Computed values

Compound	Space group	Functional	Result
ZnGa2Te3S	No. 1	r2SCAN+rVV10	rms displacement along one axis at 298 K (Zn) 0.119 Å; rms displacement along one axis at 298 K (Ga) 0.108 Å; rms displacement along one axis at 298 K (Te) 0.105 Å; rms displacement along one axis at 298 K (S) 0.107 Å
NiV3O8	No. 1	r2SCAN+U	rms displacement along one axis at 298 K (Ni) 0.067 Å; rms displacement along one axis at 298 K (V) 0.066 Å; rms displacement along one axis at 298 K (O) 0.083 Å
Sc6Al2N	No. 225	DFT (r2SCAN)	rms displacement along one axis at 298 K (Sc) 0.084 Å; rms displacement along one axis at 298 K (Al) 0.084 Å; rms displacement along one axis at 298 K (N) 0.077 Å
MgV4O10	No. 38	r2SCAN+U	rms displacement along one axis at 298 K (Mg) 0.100 Å; rms displacement along one axis at 298 K (V) 0.087 Å; rms displacement along one axis at 298 K (O) 0.118 Å
HgFe(SCN)4	No. 82	DFT (r2SCAN)	rms displacement along one axis at 298 K (Hg) 0.196 Å; rms displacement along one axis at 298 K (Fe) 0.189 Å; rms displacement along one axis at 298 K (C) 0.185 Å; rms displacement along one axis at 298 K (N) 0.208 Å; rms displacement along one axis at 298 K (S) 0.201 Å
Y2VO4(PO4)	I-4m2	DFT (r2SCAN)	rms displacement along one axis at 298 K (Y) 0.066 Å; rms displacement along one axis at 298 K (V) 0.063 Å; rms displacement along one axis at 298 K (P) 0.064 Å; rms displacement along one axis at 298 K (O) 0.089 Å
Co(IO3)2	P21	DFT (r2SCAN)	rms displacement along one axis at 298 K (Co) 0.095 Å; rms displacement along one axis at 298 K (I) 0.088 Å; rms displacement along one axis at 298 K (O) 0.118 Å
YAu2(SO4)4	No. 12	DFT (r2SCAN)	rms displacement along one axis at 298 K (Y) 0.085 Å; rms displacement along one axis at 298 K (Au) 0.089 Å; rms displacement along one axis at 298 K (S) 0.090 Å; rms displacement along one axis at 298 K (O) 0.116 Å
CuCdGaS3	No. 8	DFT (r2SCAN)	rms displacement along one axis at 298 K (Cu) 0.130 Å; rms displacement along one axis at 298 K (Cd) 0.121 Å; rms displacement along one axis at 298 K (Ga) 0.098 Å; rms displacement along one axis at 298 K (S) 0.099 Å
NaGe3P3	Pmc21	DFT (r2SCAN)	rms displacement along one axis at 298 K (Na) 0.157 Å; rms displacement along one axis at 298 K (Ge) 0.101 Å; rms displacement along one axis at 298 K (P) 0.100 Å
Cu2FeAsO6	No. 1	r2SCAN+U	rms displacement along one axis at 298 K (Cu) 0.071 Å; rms displacement along one axis at 298 K (Fe) 0.069 Å; rms displacement along one axis at 298 K (As) 0.058 Å; rms displacement along one axis at 298 K (O) 0.074 Å
AgBiMo2O8	I-4	DFT (r2SCAN)	rms displacement along one axis at 298 K (Ag) 0.111 Å; rms displacement along one axis at 298 K (Bi) 0.100 Å; rms displacement along one axis at 298 K (Mo) 0.085 Å; rms displacement along one axis at 298 K (O) 0.111 Å